Calculations on a Ru dopant on a Hf site (Ru_Hf) in Hf1 O2 in Pca21 with DD-RSH-CAM yield a distance from the Ru atom to its nearest neighbour, O (charge +4) of 1.74 Å, a displacement of the Ru atom from the lattice site (charge +4) of 0.23 Å, a distance from the Ru atom to its nearest neighbour, O (charge +3) of 1.79 Å, a displacement of the Ru atom from the lattice site (charge +3) of 0.13 Å, a distance from the Ru atom to its nearest neighbour, O (charge +1) of 1.87 Å and a displacement of the Ru atom from the lattice site (charge +1) of 0.29 Å. With r2SCAN meta-GGA, we obtain for interstitial Ru in ferroelectric LiNbO3 in R3c a distance from the Ru atom to its nearest neighbour, O (charge +6) of 1.82 Å and a distance from the Ru atom to its nearest neighbour, O (charge 0) of 2.04 Å. With HSE06 hybrid DFT, we obtain for Ru on Nb's site in B-Nb2O5 in C2/c a distance from the Ru atom to its nearest neighbour, O (charge 0) of 1.79 Å, a displacement of the Ru atom from the lattice site (charge 0) of 0.15 Å, a distance from the Ru atom to its nearest neighbour, O (charge -1) of 1.80 Å, a displacement of the Ru atom from the lattice site (charge -1) of 0.17 Å, a distance from the Ru atom to its nearest neighbour, O (charge -2) of 1.96 Å and a displacement of the Ru atom from the lattice site (charge -2) of 0.23 Å.